Simulation summary

crystal  symmetry  method  remark  bulk modulus [GPa]
AlGa₂NP₂  I4̄m2  GGA-PBEsol  -  106
Zn₆S₃Se₂Te  P3m1  GGA-PBEsol  -  67
Sr₄SbTe₂Cl  I4/mmm  SevenNet-0+D3(BJ) (machine-learned potential)  -  34
HfSr₂Se₄  Pbam  PET-OMat-S (machine-learned potential)  -  43
SnHg₂SiAs₄  I4̄  PET-OMAD-S (machine-learned potential)  -  59
AgPdRhTa  Pmmm  HSE  -  209
AlB₂P₂As  I4̄m2  PET-OMat-S (machine-learned potential)  -  117
Ag₃ScSr₂  P4/mmm  HSEsol  -  43
HfTaAu  P4/nmm  MACE-MPA-0 (machine-learned potential)  -  170
AgKTe  P6̄m2  GGA-PBEsol  -  28
SrRu2Si2  I4/mmm  GGA-PBEsol  -  93
inverse Heusler GaNiCo₂  -  HSE  doubtful: the cell is unstable against strain in DFT  168
Al₆NP₅  Pmm2  GFN1-xTB (tight binding)  -  71
CdZnZrY  I4/mmm  GGA-PBEsol  -  84
Ta4RuCo  I422  r²SCAN  -  234
AuInS2  R-3m  GGA-PBEsol  -  67